First-principles data

r2SCAN+rVV10//rev-vdW-DF2 predicts that the (111) face of orthorhombic hafnium silicide (HfSi) in Pnma (outer planes as cut: Si/Hf/Si/Si at depths of 0.0/0.1/0.8/1.2 Å, axes: 6.9 × 3.8 × 5.2 Å) (remark: not checked against measurements) has a surface energy (at mid-range chemical potentials) of 2.5 J/m2. r2SCAN on r2SCAN+rVV10 geometries gives one He atom in non-crystalline HfAl2O5 (most favorable site in one cell, center to nearest glass atom 2.35 Å before insertion, shortest contact after insertion 2.44 Å for He–O) (remark: not checked against measurements; a learned potential made the glass) a solution energy (from the free gas, negative if bound) of 0.33 eV. ωB97M-V/C-PCM//B3LYP-D4 gives Si–Cl bond cleavage by OH⁻ in aqueous solution in the Si(OSiH3)2(OH)-Cl cluster model of SiO2 with residual Cl (1 M etchant, +3 explicit H2O, direct reaction, no adduct formed) (remark: this method missed its lab check) a Gibbs energy barrier at 25 °C (largest rise from the reactants or any minimum reached first) of 42.7 kJ/mol and a log10 of the Eyring rate per bond in s⁻¹ (25 °C, 1 mol/L of etchant) of 5.3. transition-state theory with Eckart tunneling on ωB97M-V//ωB97X-D3(BJ) gives the gas-phase silylation InCp + SiH4 → In(SiH3) + CpH (remark: not checked against measurements) a log10 of the reaction probability per collision (100 °C, high-pressure limit) of -31.8, a log10 of the reaction probability per collision (200 °C, high-pressure limit) of -25.8, a log10 of the reaction probability per collision (300 °C, high-pressure limit) of -21.8 and a log10 of the reaction probability per collision (400 °C, high-pressure limit) of -18.9. r2SCAN+rVV10 gives a Hf atom (in Cl3Hf; bonded to 3 Cl, and to 3 O of the surface) of the adsorbed product of the step O-H* + HfCl4 → O-HfCl3* + HCl on amorphous Al2O3 with 7.2 OH per nm² (coverage 0.90 per nm²) (remark: one small patch, and a learned potential made the glass; the surface is metastable, as it has a lower form; the product may have lower forms) a shortest bond length Hf-Cl of 2.36 Å, a longest bond length Hf-Cl of 2.63 Å, a shortest bond length Hf-O (to the surface) of 2.03 Å, a longest bond length Hf-O (to the surface) of 2.21 Å and a height above the adsorbate-free surface's top heavy atom of -0.1 Å. r2SCAN+rVV10//rev-vdW-DF2 predicts that MoBr4 (g) + 2 CH3CH(CH3)OH (g) = Mo (s) + 2 CH3C(CH3)O (g) + 4 HBr (g) (remark: this method missed its lab check, putting depositions too far uphill) has an electronic reaction energy of 2.94 eV, a reaction free energy with each gas at 1 bar (200 °C) of 0.41 eV, a reaction free energy with each gas at 1 bar (300 °C) of -0.01 eV and a reaction free energy with each gas at 1 bar (400 °C) of -0.43 eV. harmonic transition-state theory on r2SCAN+rVV10//rev-vdW-DF2 predicts that the reaction [CH3][N]1[SiH]2[N]([CH3])[C]12[CH3]* → cyclo[C(CH3)N(CH3)SiHN(CH3)]* on Ir(111) (remark: the same calculation in rev-vdW-DF2 missed its lab check on barriers; a pose with a barely broken bond is lower; it probably has a faster way to split; further bonds break past the saddle) has a log10 of the forward rate constant in s⁻¹ (200 °C) of 8.9, a log10 of the forward rate constant in s⁻¹ (300 °C) of 9.6 and a log10 of the forward rate constant in s⁻¹ (400 °C) of 10.1. RPBE on rescaled r2SCAN geometries predicts that an interstitial O atom (O(i)) in tetragonal titanium aluminum nitride (TiAlN2) in I41/amd (most stable site, O takes a site of N and pushes that atom out, O next to 2 Al and 3 Ti and 1 N, host N displaced off the lattice sites, O taken from H2O with release of H2) (remark: not checked against measurements) has a solution energy (without zero-point energy) of 3.16 eV and a solution energy (with zero-point energy from r2SCAN) of 2.95 eV. r2SCAN-D4//PBE0-D3(BJ) predicts that the gas-phase reaction InH3(OH2) → InH3 + H2O (remark: this method missed its lab check) has a bond dissociation enthalpy at 298 K of 47.9 kJ/mol. B2GP-PLYP-D3(BJ)//ωB97X-D3(BJ) predicts that the gas-phase DI process e⁻ + Rh(SiH3)(CO)2 → 2e⁻ + Rh(CO)2⁺ + SiH3 (remark: not checked against measurements; a ground state's spin is unsure) has a thermochemical threshold energy at 0 K of 11.02 eV. scalar-relativistic r2SCAN gives an isolated neutral Al–Tl atom pair (most stable electronic state found) a highest occupied orbital energy (0.25 Å apart) of -4.58 eV, a highest occupied orbital energy (0.3 Å apart) of -3.78 eV, a highest occupied orbital energy (0.35 Å apart) of -6.70 eV, a highest occupied orbital energy (0.4 Å apart) of -7.17 eV, a highest occupied orbital energy (0.45 Å apart) of -7.82 eV and a highest occupied orbital energy (0.5 Å apart) of -7.23 eV. ωB97M-V//ωB97X-D3(BJ) gives OH⁺ formation by elimination of neutral Ru(OH)2 from gas-phase Ru(OH)3⁺ (remark: not checked against measurements) a dissociation energy at 0 K of 7.41 eV.